DFT results

Formula  Case  Theory  Remark  Core-level Ni 2p3/2 binding energy (from the Fermi level, calibrated to one measured line) [eV]  Core-level Ni 2p3/2 binding-energy shift (relative to the substrate's own line) [eV]
bare NiAl(110)  surface Ni atom (bonded to 6 Al and 4 Ni, and to C of the adsorbate; 0.1 Å below the adsorbate-free surface's top heavy atom) beside intact adsorbed HCOOH, coverage 1.08 per nm²  RPBE ΔSCF on r2SCAN+rVV10 geometries  its lab check passed, but had no case like this  853.08  0.21